[r²SCAN on HSE06 geometries] wurtzite GaN (space group P6_3mc, No. 186), gallium–nitrogen divacancy, charge -1, spin 1/2, about C1 symmetry, nucleus: N with 4 Ga at 1.95 to 1.96 Å, 2.98 Å from the atom with the most spin: quadrupole coupling eQVzz/h of ¹⁴N = -0.09 MHz, net spin on the atom (in its Voronoi cell) = 0.039 electrons
[LAK on r²SCAN geometries] a-InGaZnO4 cooled at a rate of 3 × 10¹² K/s, O atom (bonded to 2 Ga and 2 Zn; 3.01 Å from the defect) at interstitial H (charge +1; as a hydroxyl; nearest metals Zn at 2.4 Å, Zn at 2.5 Å, In at 2.7 Å, Ga at 2.7 Å and Zn at 2.8 Å) (remark: such values missed their lab check; a learned potential made the glass; includes a lasting rearrangement of the glass): quadrupole coupling C_Q of ¹⁷O = -2.71 MHz
[PBEsol] dimerized Si(100)-(2×1) slab with one Si–NH2 and one Si–H bond per dimer (all Si–NH2 on the same side of the row), band of the wag of NH2 bonded to Si (mixed with the Si-N stretch of NH2 bonded to Si; the lower in wavenumber of 2 such; one mode per cell) at the reacting site after the step N-H* + MoO2Cl2 → N-MoO2Cl* + HCl, supercell cross-section 1.2 nm² (remark: the product may have lower forms): harmonic wavenumber = 448 cm-1
[HSE06] alpha-quartz SiO2 (space group P3_221, No. 154), pair made of a tin-on-silicon substitution and a vacancy on the oxygen sublattice, spin state with total moment 1 μB for defect charge +1 and 0 μB for defect charge 0 (remark: one charge is never the lowest (negative U); one vibration describes it poorly; such barriers missed their lab check, and real ones can be far lower): Marcus capture barrier (electron capture at charge +1) = 1.63 eV, classical capture barrier from the configuration-coordinate curves (hole capture at charge 0) = 0.01 eV, Marcus capture barrier (hole capture at charge 0) = 0.02 eV